compound & space group & method & bulk modulus B [GPa] \\
\hline
GdNi & Cmcm, no. 63 & DFT (r2SCAN) & 75 \\
CaPdCu & Pnma & DFT (r2SCAN) & 77 \\